DFT results

We ran r²SCAN+rVV10 on an I atom (bonded to In of the surface) of reacted SiH2I2 (split into H2ISi (on In and P) and I (on In)) on bare InP (110) substrate (coverage = 0.68/nm2) (remark: other products may be lower) and found that its interatomic distance of the I-In bond (adsorbate to substrate) is 2.72 Å and its z coordinate relative to the highest non-hydrogen atom of the slab without adsorbate is 2.1 Å.